DD-PBE0 + transition-state theory with r2SCAN prefactors gives O-vacancy defect in an a-In-Zn-O film composition of In:Zn = 5:1 (atomic) (174-atom sample no. 7) (remark: a learned potential made the glass; not checked against measurements; corrected for the glass's own relaxation) a base-10 logarithm of the defect diffusivity in cm²/s at 100 °C in the +2 charge state of -13.3, a base-10 logarithm of the defect diffusivity in cm²/s at 200 °C in the +2 charge state of -10.7, a base-10 logarithm of the defect diffusivity in cm²/s at 300 °C in the +2 charge state of -9.1 and a base-10 logarithm of the defect diffusivity in cm²/s at 400 °C in the +2 charge state of -7.9. HISS + transition-state theory with r2SCAN prefactors gives amorphous indium tungsten oxide (In:W = 5:1 in atomic ratio) with interstitial hydrogen (165-atom sample no. 3) (remark: a learned potential made the glass; the activation energy is too high, to judge by measurements on In-Ga-Zn oxides) a common logarithm of the defect's effective diffusion coefficient in cm² s⁻¹, 100 °C, E_F = E_C, trapping at charge -1 included of -23.3, a common logarithm of the defect's effective diffusion coefficient in cm² s⁻¹, 200 °C, E_F = E_C, trapping at charge -1 included of -18.5, a common logarithm of the defect's effective diffusion coefficient in cm² s⁻¹, 300 °C, E_F = E_C, trapping at charge -1 included of -15.4 and a common logarithm of the defect's effective diffusion coefficient in cm² s⁻¹, 400 °C, E_F = E_C, trapping at charge -1 included of -13.2. HSE06 (relaxed in HSE06) + transition-state theory with r2SCAN prefactors predicts that amorphous tin zinc oxide (Sn:Zn = 1:2 in atomic ratio) with interstitial hydrogen (mean over samples) (remark: a learned potential made the glass; the activation energy is too high, to judge by measurements on In-Ga-Zn oxides) has a base-10 logarithm of the defect diffusivity in cm²/s at 100 °C in the +1 charge state of -16.6, a base-10 logarithm of the defect diffusivity in cm²/s at 200 °C in the +1 charge state of -13.4, a base-10 logarithm of the defect diffusivity in cm²/s at 300 °C in the +1 charge state of -11.3 and a base-10 logarithm of the defect diffusivity in cm²/s at 400 °C in the +1 charge state of -9.9. HSE06 + transition-state theory with r2SCAN prefactors predicts that interstitial H in amorphous Ga-Zn oxide (Ga:Zn = 1:1) (162-atom sample no. 4) (remark: a learned potential made the glass; the activation energy is too high, to judge by measurements) has a base-10 logarithm of the defect diffusivity in cm²/s at 100 °C in the +1 charge state of -16.3, a base-10 logarithm of the defect diffusivity in cm²/s at 200 °C in the +1 charge state of -13.1, a base-10 logarithm of the defect diffusivity in cm²/s at 300 °C in the +1 charge state of -11.0 and a base-10 logarithm of the defect diffusivity in cm²/s at 400 °C in the +1 charge state of -9.7. HISS + transition-state theory with r2SCAN prefactors gives H_i in a-In-Ga-Mg-O (In:Ga:Mg = 1:1:1) (154-atom sample no. 6) (remark: a learned potential made the glass; the activation energy is too high, to judge by measurements on In-Ga-Zn oxides) a common logarithm of the defect's effective diffusion coefficient in cm² s⁻¹, 100 °C, E_F = E_C, trapping at charge -1 included of -29.4, a common logarithm of the defect's effective diffusion coefficient in cm² s⁻¹, 200 °C, E_F = E_C, trapping at charge -1 included of -23.2, a common logarithm of the defect's effective diffusion coefficient in cm² s⁻¹, 300 °C, E_F = E_C, trapping at charge -1 included of -19.2 and a common logarithm of the defect's effective diffusion coefficient in cm² s⁻¹, 400 °C, E_F = E_C, trapping at charge -1 included of -16.5. HISS + transition-state theory with r2SCAN prefactors predicts that an interstitial H atom in amorphous InGaSnZnO of composition In:Ga:Sn:Zn = 2:1:1:2 (145-atom sample no. 4) (remark: a learned potential made the glass; the activation energy is too high, to judge by measurements on In-Ga-Zn oxides) has a base-10 logarithm of the defect diffusivity in cm²/s at 100 °C in the +1 charge state of -20.0, a base-10 logarithm of the defect diffusivity in cm²/s at 200 °C in the +1 charge state of -16.1, a base-10 logarithm of the defect diffusivity in cm²/s at 300 °C in the +1 charge state of -13.5 and a base-10 logarithm of the defect diffusivity in cm²/s at 400 °C in the +1 charge state of -11.7. HISS + transition-state theory with r2SCAN prefactors predicts that interstitial H in amorphous In-Zn oxide (In:Zn = 1:3) (153-atom sample no. 2) (remark: a learned potential made the glass; the activation energy is too high, to judge by measurements) has a base-10 logarithm of the defect diffusivity in cm²/s at 100 °C in the +1 charge state of -20.7 and a base-10 logarithm of the defect diffusivity in cm²/s at 200 °C in the +1 charge state of -16.5. HISS + transition-state theory with r2SCAN prefactors predicts that missing oxygen atom in the amorphous In2O3 network (180-atom sample no. 4) (remark: a learned potential made the glass; not checked against measurements) has a base-10 logarithm of the defect diffusivity in cm²/s at 100 °C in the +2 charge state of -21.7 and a base-10 logarithm of the defect diffusivity in cm²/s at 200 °C in the +2 charge state of -17.0.